Q: What does r²SCAN give for the (0001) facet of GaCu$_{2}$O$_{4}$ (R$\bar{3}$m, rhombohedral)?
A: The work function Φ is 6.1 eV.

Q: What does r²SCAN give for PbBe15O16 (P3)?
A: The net spin moment is 0.0 μB per atom.

Q: What does Boltzmann equation in PET-MAD, on a structure that the potential relaxed and DFT didn't give for potassium metavanadate (KVO$_{3}$) (Pbcm, orthorhombic) (temperature: 300)?
A: The mean ratio of phonon linewidth to phonon frequency at 300 K from the Boltzmann equation with MLIP force constants is 8.66 %.

Task: estimate the r²SCAN result for Sc3SeS3 (Cm).
Answer: crystal density 3.55 g/cm3, energy relative to competing phases 4 meV per atom, E$_{coh}$ per atom 5.49 eV per atom and N(E$_{F}$) 0.30 per eV per atom

Task: estimate the r²SCAN result for the DyCo2B2 (001) surface (I4/mmm, #139) (another cut, no spin).
Answer: γ$_{surf}$ 2.1 J/m2

Task: estimate the r²SCAN result for Mn$_{3}$Mo$_{2}$Ge$_{3}$ (P6$_{3}$/mcm, hexagonal).
Answer: net spin moment 1.4 μB per atom

Q: What does r²SCAN give for Ti2NbB6 (C2/m)?
A: The phonon-limited resistivity at 300 K along the most conductive direction (r2SCAN, with any spin-orbit correction) is 5.67 μΩ-cm.

Q: What does r²SCAN give for distrontium rhodate (Sr$_{2}$RhO$_{4}$) (I4$_{1}$/acd, tetragonal)?
A: The bulk modulus K is 134 GPa.

Task: estimate the r2SCAN+rVV10 result for SnLaTe (P4/nmm, tetragonal).
Answer: E$_{f}$ -1.3 eV per atom

Q: What does HSEsol give for K2V4O10(TeO3) (P1)?
A: The volume per atom is 18 A^3/atom.

Task: estimate the full matrix elements in PBEsol, on HSE06's bands result for Bi$_{2}$OSe$_{2}$ (P4/nmm, tetragonal) (carriers: holes).
Answer: full-matrix-element hole mobility 140 cm²/(V s)

Task: estimate the HSE06 result for ilmenite-type MgGeO3 (R-3) (temperature: 300).
Answer: κ$_{L}$ along the highest-κ$_{L}$ direction (BTE, HSE06, 300 K) 17.48 W m⁻¹ K⁻¹, directionally averaged lattice thermal conductivity κ$_{L}$ of the isotopically pure crystal at 300 K from the HSE06 phonon BTE 16.71 W m⁻¹ K⁻¹, relative weight of the four-phonon channel in the scattering of phonons that carry heat, from HSE06-based Boltzmann transport at 300 K 3.3 %, Λ at κ$_{cum}$/κ$_{L}$ = 0.5 (HSE06 phonon BTE, 300 K) 62.6 nm, lattice thermal conductivity along the a axis at 300 K from the Boltzmann transport equation with HSE06 17.48 W m⁻¹ K⁻¹ and lattice thermal conductivity along the b axis at 300 K from the Boltzmann transport equation with HSE06 17.48 W m⁻¹ K⁻¹

Q: What does MPB, on r2SCAN with the gap of HSE06 give for rutile titania?
A: The smallest distance between the centers of two waveguides for 450 nm light is 464 nm.

In the lab, LiGaO2 (Pna21) shows a band gap of 5.2 eV.
Task: estimate the r²SCAN result for LiGaO2 (Cm).
Answer: calculated energy gap 2.2 eV

Task: estimate the r²SCAN result for the (1 1 1) facet of InIr$_{3}$B (Pm$\bar{3}$m, cubic).
Answer: work function Φ 5.3 eV

Q: What does r²SCAN give for Cu$_{2}$Li$_{4}$O (P4/nmm, tetragonal)?
A: The volume per atom is 11 A^3/atom.

Q: What does r²SCAN give for Lu$_{2}$Ca$_{3}$Si$_{3}$O$_{12}$ (Ia$\bar{3}$d, cubic)?
A: The volume per atom is 12 A^3/atom.

Task: estimate the r2SCAN+rVV10 result for Lu$_{2}$PSe (P6$_{3}$/mmc, hexagonal).
Answer: shear modulus 65 GPa and elastic modulus 159 GPa

Q: What does r²SCAN give for InNb$_{6}$Zr$_{2}$ (I4/mmm, tetragonal)?
A: The net spin moment is 0.0 μB per atom.

Q: What does HSE06+D3 give for InGaTe2 (Pm)?
A: The calculated minimum vertical gap between the valence and conduction bands is 0.88 eV, the crystal density is 5.86 g/cm3 and the energy relative to competing phases is 14 meV per atom.

Q: What does r2SCAN+rVV10 give for the (10-17) surface of WMo2Se2S4 (P3m1) (remark: may be polar)?
A: The γ$_{surf}$ is 1.2 J/m2.

Task: estimate the r²SCAN result for LiTi3N4 (Pm-3m) (spin-orbit: if heavy).
Answer: phonon-limited resistivity at 300 K along the most conductive direction (r2SCAN, with any spin-orbit correction) 23.76 μΩ-cm, ρ$_{max}$/ρ$_{min}$ over directions (r2SCAN, SOC-corrected where applicable) 1.00, ρ$_{ph}$(77 K) from Ziman's formula (r2SCAN, with any SOC correction) 1.33 μΩ-cm, phonon-limited temperature coefficient of resistivity α (300 K) 0.491 % per K, Drude relaxation time at 300 K (r2SCAN, with any spin-orbit correction) 9.0 fs and plasma frequency (r2SCAN, with any SOC correction) 4.79 eV

Q: What does r²SCAN give for MoLiO$_{2}$ (P$\bar{1}$, triclinic)?
A: The maximum directional lattice thermal conductivity at 300 K from the Boltzmann transport equation with r2SCAN is 9.58 W m⁻¹ K⁻¹.

Task: estimate the r²SCAN result for Nb$_{2}$Au$_{3}$Cu$_{3}$Se$_{8}$ (P$\bar{4}$3m, cubic).
Answer: net spin moment 0.0 μB per atom